Computed values

Crystal & System & Theory & Remark & Bond strength (BDE, 0 K) [eV] \\
\hline
gas-phase dissociation MoO2(NEtMe) → MoO(NEtMe) + O & - & r2SCAN-D4//ωB97X-D3(BJ) & not checked against measurements & 6.80 \\
unimolecular decomposition of O3(g) to O2(g) and O(g) & parent molecule: ozone & PBE0-D3(BJ)//ωB97X-D3(BJ) & not checked against measurements & 0.69 \\
bond scission in a free Co(CO) molecule yielding Co and CO & - & CCSD(T)//ωB97X-D3(BJ) & not checked against measurements & 1.33 \\
gas-phase dissociation MoCp2F → MoCp2 + F & - & ωB97M-V//ωB97X-D3(BJ) & not checked against measurements & 4.48 \\
unimolecular decomposition of RuOI2(g) to RuOI(g) and I(g) & - & ωB97M-V//ωB97X-D3(BJ) & not checked against measurements; unsure, as CCSD(T) disagrees; a ground state's spin is unsure & 2.25 \\
the gas-phase dissociation Ni(CO)2(CNMe) → Ni(CO)2 + CNMe & CNMe: methyl isocyanide & B2GP-PLYP-D3(BJ)//ωB97X-D3(BJ) & not checked against measurements & 1.94 \\
unimolecular decomposition of BH(CO)(g) to B(CO)(g) and H(g) & - & ωB97M-V//ωB97X-D3(BJ) & not checked against measurements & 4.53 \\
gas-phase dissociation Mo(NtBu)(NH2)2 → Mo(NH2)2 + NtBu & - & r2SCAN-D4//ωB97X-D3(BJ) & not checked against measurements; a ground state's spin is unsure & 4.29 \\
the gas-phase dissociation SnO(OH)2 → Sn(OH)2 + O & - & CCSD(T)//ωB97X-D3(BJ) & not checked against measurements & 2.49 \\
the gas-phase dissociation TiH(NHMe)3 → Ti(NHMe)3 + H & - & ωB97M-V//ωB97X-D3(BJ) & not checked against measurements & 2.67 \\
unimolecular decomposition of GaH2Br(g) to GaH2(g) and Br(g) & - & PBE0-D3(BJ)//ωB97X-D3(BJ) & not checked against measurements & 3.95 \\
the gas-phase dissociation Ti(tBu)Cl3 → Ti(tBu)Cl2 + Cl & - & ωB97M-V//ωB97X-D3(BJ) & not checked against measurements & 4.15 \\